Calculated properties

Within DFT-HSE06, Nb2WSi6 (C222) is found to have a density of states within about 0.4 eV of the Fermi level of 0.216 states/eV per atom, a shear modulus (Hill average) of 168.6 GPa, a Young's modulus (Hill average) of 398.4 GPa, a Poisson's ratio (Hill average) of 0.181, a longitudinal speed of sound in a polycrystal of 7.822 km/s and a transverse speed of sound in a polycrystal of 4.880 km/s.
Within r2SCAN+D3(BJ), the (110) surface of TiGeO4 (C2/m) (7.0 Å film) is found to have a surface energy of 0.87 J/m².